Computed values

| formula | system | functional | remark | result |
|---|---|---|---|---|
| gas-phase reaction CoCp(CO) + Si(OH)(OSiH3)3 → CoH(OSi(OSiH3)3)Cp(CO) | second reactant: a molecular model of a lone silanol; surface modeled: silica | r2SCAN-D4//ωB97X-D3(BJ) | not checked against measurements | ΔH‡ (298 K, triplet path, vs. separated reactants) 82.2 kJ mol⁻¹ |
| gaseous AsH2Cl | name: chloroarsine | ωB97X-D3(BJ) | - | zero-point energy 0.465 eV |